Simulation summary

Crystal, System, Method, Remark, Result
"hydroxylated α-cristobalite SiO2(101) (4.9 OH/nm², single silanols)", "etch step (*CH2)Si(CH3)3 + HF(g) → *CH3 + SiF(CH3)3(g) (HF breaking the last Si-C back bond), 1.63 nm² slab model", HSE06-D3(BJ)//r²SCAN+rVV10 with a ωB97M-V cluster correction, not checked against measurements, adsorption energy E_ads before reaction (negative = exothermic) -0.62 eV; ΔE (separated reactants → separated products) -1.19 eV; ΔE (separated reactants → adsorbed products) -1.84 eV; desorption energy E_des of the volatile product 0.66 eV
"HfO2(-111) (monoclinic, clean surface)", "recoil ejection of O from the surface, O atom 1.94 Å below the topmost atom, with 4 O-Hf bonds to the surface, recoil along the outward surface normal, 1.31 nm² cell, 0 K", DFT (r2SCAN), not checked against measurements, rigid dissociation energy for loss of neutral O (no atoms relaxed) 9.57 eV